DFT results

PBEsol on HSE06 geometries run on θ-Al2O3 (C2/m, No. 12), hafnium–vacancy complex (Hf_{Al}–V_{Al}), charge 0, spin 1, on the Al site with 4 O at a mean 1.77 Å and the Al site with 4 O at a mean 1.77 Å, about Cs symmetry, nucleus: Al with 4 O at 1.75 to 1.79 Å, 3.19 Å from the atom with the most spin, mean of 2 alike (remark: the ground state is unsure; the isotropic part lacks core polarization) finished: ²⁷Al isotropic hyperfine coupling constant = -2.27 MHz, ²⁷Al dipolar hyperfine coupling b (A∥ = a_iso + 2b) = 0.27 MHz
hybrid DFT (HSE06) run on AlN, boron–gallium complex (B_{Al}–Ga_{Al}), charge +1, spin 1/2, about C1 symmetry, nucleus: Al with 4 N at 1.86 to 1.88 Å, 1.88 Å from the atom with the most spin, the lower in isotropic coupling's size of 2 such (remark: the isotropic part lacks core polarization) finished: ²⁷Al isotropic hyperfine coupling constant = -28.2 MHz, ²⁷Al dipolar hyperfine coupling b (A∥ = a_iso + 2b) = 1.23 MHz